Computed values

* GeTa$_{2}$O$_{6}$ [Cc]: r²SCAN theoretical least direct gap 2.68 eV, theoretical band gap with spin-orbit coupling 2.61 eV
* TaS$_{5}$(012) surface [P2$_{1}$/m], terminated by half a plane of S, with S, Ta, S, S, S, half a plane of S and S beneath: r2SCAN+rVV10 surface energy 0.16 J/m2